{"compound": "hexagonal Ca2ZnSiTe", "space_group": "P63/mmc", "system": "temperature: 300, mass of: Zn, mass: 24.3", "method": "Boltzmann equation in r2SCAN, with Zn's mass set to 24.3", "mean phonon Γ/ω at room temperature (r2SCAN BTE, atomic mass of one species altered) [%]": 1.18, "coherence fraction κC/(κP + κC) at room temperature from r2SCAN BTE calculations with one element's mass modified [%]": 2.34, "four-phonon contribution to the total scattering rate of heat-carrying phonons at room temperature with one element's mass modified (BTE, r2SCAN) [%]": 8.3, "mean free path Λ50 at which the normalized cumulative κ_lat reaches 0.5 (r²SCAN BTE, one element's mass modified, T = 300 K) [nm]": 24.0}
{"compound": "tetragonal MnGeP2", "space_group": "I-42d", "system": "temperature: 300, mass of: P, mass: 14.0", "method": "Boltzmann equation in r2SCAN, with P's mass set to 14", "mean phonon Γ/ω at room temperature (r2SCAN BTE, atomic mass of one species altered) [%]": 0.37, "coherence fraction κC/(κP + κC) at room temperature from r2SCAN BTE calculations with one element's mass modified [%]": 0.89, "four-phonon contribution to the total scattering rate of heat-carrying phonons at room temperature with one element's mass modified (BTE, r2SCAN) [%]": 8.5, "mean free path Λ50 at which the normalized cumulative κ_lat reaches 0.5 (r²SCAN BTE, one element's mass modified, T = 300 K) [nm]": 121.7}
{"compound": "rhombohedral InCrS3", "space_group": "R-3", "system": "temperature: 300, mass of: In, mass: 52.0", "method": "Boltzmann equation in r2SCAN, with In's mass set to 52", "mean phonon Γ/ω at room temperature (r2SCAN BTE, atomic mass of one species altered) [%]": 1.32, "coherence fraction κC/(κP + κC) at room temperature from r2SCAN BTE calculations with one element's mass modified [%]": 3.67, "four-phonon contribution to the total scattering rate of heat-carrying phonons at room temperature with one element's mass modified (BTE, r2SCAN) [%]": 5.3, "mean free path Λ50 at which the normalized cumulative κ_lat reaches 0.5 (r²SCAN BTE, one element's mass modified, T = 300 K) [nm]": 51.3}
{"compound": "rhombohedral AlCr(BO3)2", "space_group": "R-3", "system": "temperature: 300, grain: 20, mass of: B, mass: 27.0", "method": "Boltzmann equation in r2SCAN, with B's mass set to 27", "mean phonon Γ/ω at room temperature (r2SCAN BTE, atomic mass of one species altered) [%]": 0.59, "coherence fraction κC/(κP + κC) at room temperature from r2SCAN BTE calculations with one element's mass modified [%]": 0.86, "four-phonon contribution to the total scattering rate of heat-carrying phonons at room temperature with one element's mass modified (BTE, r2SCAN) [%]": 1.8, "mean free path Λ50 at which the normalized cumulative κ_lat reaches 0.5 (r²SCAN BTE, one element's mass modified, T = 300 K) [nm]": 54.7}